When Si migration along the Σ9 (114)[11̄0] symmetric tilt GB of bcc Mo is calculated with RPBE (remark: the same calculation in r2SCAN missed its lab check), the energy of the segregated solute minus that at its most stable site in bulk Mo is -1.18 eV.